First-principles data

According to PBE+U, V$_2$Fe$_2$Mn$_2$O$_9$ in P-3c1 has a net magnetization of 0.00 μ_B/atom. At the GGA-PBE level, Fe$_4$RuB$_2$Si in I4/mcm shows a net magnetization of 0.93 μ_B/atom. According to GGA-PBEsol, Co$_4$CaO$_8$ in R-3m has a net magnetization of 0.15 μ_B/atom. According to PBE+U, FeGdB$_4$ in Pbam has a net magnetization of 1.15 μ_B/atom. At the GGA-PBEsol level, MnMgTe$_2$ in P3m1 (on the lattice of MgZnTe2) shows a net magnetization of 1.25 μ_B/atom. At the WC level, manganese telluride (MnTe) in P6$_3$/mmc (at 4 GPa) shows a net magnetization of 0.78 μ_B/atom. According to r²SCAN, AlCuRbN$_2$ in P-4m2 has a net magnetization of 0.20 μ_B/atom. At the GGA-PBE level, TiW in P4/mmm shows a net magnetization of 0.18 μ_B/atom. According to r²SCAN, FeGeSi in Cmmm has a net magnetization of 0.42 μ_B/atom. According to PBE+U, Nb$_2$CrO$_7$ in Cm has a net magnetization of 0.20 μ_B/atom. At the HSEsol level, sigma-nickel(II) pyrophosphate (+2% biaxial strain in the (001) plane) (remark: not the ground state) shows a net magnetization of 0.36 μ_B/atom. According to r²SCAN+rVV10, AlRu$_2$Mn in I4/mmm (-3% biaxial strain in the (001) plane) has a net magnetization of 0.00 μ_B/atom.